Task: estimate the transition-state theory on rev-vdW-DF2//r²SCAN+rVV10 result for the etch step (*Si)2(*SiH)Si(OCH3) + HF(g) → (*Si)2SiF(OCH3) + *SiH2 (HF breaking the Si-Si dimer bond) on (2×1) Si(100) with one hydrogen atom chemisorbed on each atom of the surface dimers (1.18 nm² cell) (remark: r2SCAN+rVV10 missed its lab check on barriers).
Answer: log10 of the reaction rate per free site in s⁻¹ from the gas phase at 1 Torr and 25 °C -13.2, log10 of the reaction rate per free site in s⁻¹ from the gas phase at 1 Torr and 250 °C -6.2, log10 of the reaction rate per free site in s⁻¹ from the gas phase at 1 Torr and 600 °C -2.4, log10 of the rate constant in s⁻¹ for reaction from the adsorbed state at 25 °C -10.6, log10 of the rate constant in s⁻¹ for reaction from the adsorbed state at 250 °C -0.6 and log10 of the rate constant in s⁻¹ for reaction from the adsorbed state at 600 °C 4.7